Calculated properties

crystal & space group & system & functional & remark & result \\
\hline
ZrTi2Ni9 & R-3m & (0001) surface, 6.2 Å film & HSE06 & doubtful: it includes the strain energy of another functional's geometry & E$_{surf}$ 2.4 J m-2 \\
Ni4CuSe8 & F-43m & (001) surface, 14.8 Å film & PBEsol & - & mean density of states in a window of roughly ±0.2 eV centred on E$_F$ 0.595 states/eV per atom \\
monoclinic ordered GaSe$_{0.5}$S$_{0.5}$ & P2/m, monoclinic & two-dimensional crystal, 1L & r²SCAN+D3(BJ) & - & mean nearest-neighbor separation 2.364 Å; separation of the outermost nuclei along the surface normal 4.823 Å; lattice parameter a 3.678 Å; lattice constant b 6.357 Å \\
TlPO3 & P21/c & (001) surface, 12.1 Å film & HSE12s & - & electron affinity 2.3 eV \\
In8N3As5 & Pmm2 & neutral In vacancy (site 5 of 5), 32-atom cell & r2SCAN & doubtful: the result may have an error that comes from the set-up or the analysis & average outward movement of the atoms coordinating the defect site 0.173 Å \\
tetragonal PdAgZn$_2$ & P4/mmm, tetragonal & Cu at the Pd position, 1 out of 8 & PBEsol & - & energy of substitution 1.0 eV \\
theta-Al$_2$Cu & I4/mcm, tetragonal & Mg at the Cu position, Mg doping level: 6.25% & r2SCAN & doubtful: the k-mesh, or the interpolation on it, may be too coarse & mean density of states in a window of roughly ±0.4 eV centred on E$_F$ 0.323 states/eV per atom \\
tetragonal SrLa$_2$Ag & P4mm, tetragonal & (110) surface, 5.3 Å thick & HSE06 & doubtful & WF 2.5 eV \\
orthorhombic Hf$_4$Zr$_2$GaSb$_2$ & Amm2, orthorhombic & - & r2SCAN & - & atomic volume 21 Å³ per atom \\
orthorhombic V$_3$C & Pnma, orthorhombic & (100) surface, 8.2 Å thick & SevenNet-0 (machine-learned potential) & - & E$_{surf}$ 3.7 J m-2 \\
tetragonal HfNb$_2$VC$_4$ & I4/mmm, tetragonal & (100) surface, 6.6 Å thick & r²SCAN+SOC & - & mean density of states in a window of roughly ±0.2 eV centred on E$_F$ 0.383 states/eV per atom \\
monoclinic wolframite-type CuWO4 & P2/c & (001) surface, 10.0 Å film & r2SCAN & not the ground state & total magnetic moment per atom 0.2 μ_B/atom \\
cubic TiV$_2$Ru & F$\bar{4}$3m, cubic & (110) surface, 10.6 Å thick & vdW-DF-cx & - & WF 4.6 eV \\
La2NiPtO6 & P21/c & neutral O vacancy (site 3 of 3), 40-atom cell & PBEsol+DMFT & - & maximum PM-phase persistent d-shell moment 1.827 μ_B; maximum instantaneous local moment of a d shell 1.885 μ_B \\
La6Hf2Sc & Immm & - & LAK & doubtful: it includes the strain energy of another functional's geometry & ΔH$_{mix}$ relative to La$_2$Sc (Immm) and La$_2$Hf (Immm) -4.093 meV atom⁻¹ \\
fluorite-type PtIn$_2$ & - & Ta at the Pt position, 1 out of 8 & TPSS & - & mean density of states in a window of roughly ±0.4 eV centred on E$_F$ 0.459 states/eV per atom \\
α-ZrI$_2$ & - & two-dimensional crystal, 4-layer slab & LDA & - & electron affinity 3.9 eV \\
cubic Ca$_6$SiGeO$_2$ & Fm$\bar{3}$m, cubic & - & MACE-MPA-0+D3(BJ) (machine-learned potential) & doubtful: the cell and its end members may not have kept one structure & ΔH$_{mix}$ relative to Ca$_3$GeO (Pm$\bar{3}$m) and Ca$_3$SiO (Pm$\bar{3}$m) -3.863 meV atom⁻¹ \\
SrRhCoSi2 & I-4m2 & - & vdW-DF3-opt2 & - & mean density of states in a window of roughly ±0.4 eV centred on E$_F$ 0.453 states/eV per atom \\
orthorhombic V$_3$W$_3$Cr$_2$ & Immm, orthorhombic & (010) surface, 8.5 Å thick & r2SCAN & - & E$_{surf}$ 3.2 J m-2 \\
rhombohedral NaGeP & R3m, rhombohedral & Ca at the Na position, 1 out of 16 & r²SCAN-L & - & calculated largest E$_g$ near the Fermi energy 0.779 eV; calculated HOMO-LUMO gap 0.000 eV \\
CdI2-type ZrTe$_2$ & - & Mo at the Zr position, 1 out of 9 & r²SCAN+rVV10 & - & energy of substitution 3.0 eV \\
Zr2TiN & Immm & - & r²SCAN+SOC & - & E$_f$ -1.1 eV/atom \\
monoclinic Pb$_3$S$_2$Se & P2$_1$/m, monoclinic & - & PBEsol & - & shear modulus (VRH average) 31.83 GPa; E$_{VRH}$ 80.64 GPa; ν$_H$ 0.267; polycrystalline longitudinal elastic wave velocity v$_l$ 3.546 km/s; S-wave velocity of the polycrystalline material 2.000 km/s \\